Calculated properties

Calculations on Ca-doped wurtzite ZnO with Ca on 8.33% of cation sites (film orientation (0001), +1% biaxial strain, Zn44Ca4O48 simulation cell, one quasi-random structure) with r2SCAN meta-GGA (remark: not checked against measurements) yield a lattice constant a of 3.314 Å and a lattice constant c of 5.161 Å.
Calculations on rock salt AlN with Ca on 4.17% of the cation sites and Zr on 4.17% of the cation sites (stress-free, one quasi-random Al44Ca2Zr2N48 cell) with DFT (PBEsol) (remark: not checked against measurements) yield a lattice constant a of 4.116 Å.
With DFT (PBEsol), we obtain for TiO2 in its rutile form ((111)-oriented film, in-plane lattice fixed to that of RuO2, space group Cm (No. 8), axes as in undistorted rutile, chosen so that a ≤ b) (remark: not checked against measurements; its symmetry isn't settled) a lattice constant a of 4.539 Å, a lattice constant b of 4.539 Å, a lattice constant c of 2.971 Å, a volume per formula unit of 30.59 Å³ and a largest deviation of a cell angle from 90° of 1.8 degrees.
With DFT (PBEsol), we obtain for rutile TiO2–ZrO2 with (101) superlattice ordering (1/1 periodicity in cation planes, stress-free cell of Pc symmetry, with a, b and c following the ideal rutile axes) (remark: not checked against measurements) a lattice constant a of 4.713 Å, a lattice constant b of 4.748 Å, a lattice constant c of 3.103 Å, a volume per formula unit of 34.72 Å³ and a largest deviation of a cell angle from 90° of 0.4 degrees.